Computed values

Formula  Space group  Case  Functional  Remark  Result
RbCrO3Cl  #14  neutral Li_i defect, cell size N_atoms = 24  PBEsol+SOC  -  net spin moment of the cell 0.999 μB; largest spin moment on one atom 0.433 μB; largest orbital moment on one atom, in size 0.010 μB
Li2CdSiO4  #31  B_Si defect, sublattice concentration 1/4  PBEsol  -  net spin moment of the cell 1 μB; largest spin moment on one atom 0.224 μB
Rb2Ag2GeS4  #15  P_S defect (site 2 of 2), sublattice concentration 1/16  PBEsol  -  net spin moment of the cell 1 μB; largest spin moment on one atom 0.266 μB
CuAu-ordered CuInS2  #115  Fe_In defect, sublattice concentration 1/8  r2SCAN  -  net spin moment of the cell 5 μB; largest spin moment on one atom 3.612 μB
Ba2LaRuO6  #148  vanadium dopant on a ruthenium site, sublattice concentration 1/4  PBEsol  not the ground state  net spin moment of the cell 9 μB; largest spin moment on one atom 1.654 μB
chalcopyrite ZnGeAs2  -  Cr_Ge defect, sublattice concentration 1/8  PBEsol  -  net spin moment of the cell 2 μB; largest spin moment on one atom 2.165 μB
CsLiMnTe2  I-4m2  neutral Mn interstitial, 45-atom cell  TASK  not the ground state  net spin moment of the cell 48 μB; largest spin moment on one atom 4.526 μB
delafossite CuInO2  #166  Ti_Cu defect, sublattice concentration 1/7  AM05  doubtful: the moment doesn't fit the electron count, so bands are partly filled on this k-mesh  net spin moment of the cell 1.889 μB; largest spin moment on one atom 1.489 μB
RbScTl2I6  #146  Mg_Tl defect (site 1 of 2), sublattice concentration 1/6  r2SCAN  -  net spin moment of the cell 1 μB; largest spin moment on one atom 0.561 μB
NiO  #166  Ca_Ni defect, sublattice concentration 1/14  mBEEF  -  net spin moment of the cell 2 μB; largest spin moment on one atom 1.563 μB
In3Ga2AlP6  Pm  neutral Ga vacancy (site 2 of 2), 24-atom cell  LDA  doubtful: the moment doesn't fit the electron count, so bands are partly filled on this k-mesh  net spin moment of the cell 0.777 μB; largest spin moment on one atom 0.257 μB
Ta2VO6  C2/m  F substituting for O (next to 1 Ta), 1 in 24  r2SCAN+D3(BJ)  -  net spin moment of the cell 13 μB; largest spin moment on one atom 2.371 μB
ordered Hf0.5Ti0.5O2  #113  Cl_O defect (next to 2 Hf and 1 Ti), sublattice concentration 1/16  mBJ  -  net spin moment of the cell 1 μB; largest spin moment on one atom 0.741 μB
Sr2Fe2OS2F2  I4/mmm  neutral S vacancy, 36-atom cell  HSE06  doubtful  net spin moment of the cell 30 μB
Zr3Mn8Ga  #156  neutral v_Zr defect (next to 12 Mn and 4 Zr), cell size N_atoms = 36  r2SCAN  doubtful: the cells may be in different spin or electronic states, so their differences needn't come from the stated change  net spin moment of the cell 10.11 μB; largest spin moment on one atom 2.466 μB
CaPdO3  #63  neutral Pd_Ca defect, cell size N_atoms = 30  optB86b-vdW  -  net spin moment of the cell 1.999 μB; largest spin moment on one atom 0.917 μB
zircon GdVO4  -  Se_O defect, sublattice concentration 1/24  PBEsol  -  net spin moment of the cell 42 μB; largest spin moment on one atom 6.880 μB
monoclinic InVO4  C2/m  Te substituting for In (site 1 of 2), 25% Te  PBEsol  -  net spin moment of the cell 1 μB; largest spin moment on one atom 0.168 μB
Cs3AuO  P63/mmc  neutral Cs vacancy, 30-atom cell  PBEsol  -  net spin moment of the cell 0.999 μB; largest spin moment on one atom 0.200 μB
NiWO4  #13  Sb_W defect, sublattice concentration 1/4  PBEsol  not the ground state  net spin moment of the cell 7 μB; largest spin moment on one atom 1.493 μB
eldfellite (NaFeS2O8)  -  Ru_Fe defect, sublattice concentration 1/4  PBEsol  not the ground state  net spin moment of the cell 16 μB; largest spin moment on one atom 3.848 μB
cristobalite-type GeO2  #92  Sc_Ge defect, sublattice concentration 1/8  PBEsol  -  net spin moment of the cell 1 μB
YbCrO3  #62  neutral v_O defect (4-fold site), cell size N_atoms = 40  PBEsol  4f levels left out; 4f moments left out  net spin moment of the cell 24 μB; largest spin moment on one atom 2.767 μB
Mg3BN3  #194  Ru_Mg defect (4-fold site), sublattice concentration 1/18  PBEsol  -  net spin moment of the cell 4 μB; largest spin moment on one atom 2.081 μB